Compound	Space group	Functional	Refractive index at 589 nm (across c)	Refractive index at 589 nm (along c)
tetragonal PmKTe₄	P4/nbm, no. 125	r²SCAN+rVV10 shifted to the HSE06 gap	4.71	2.65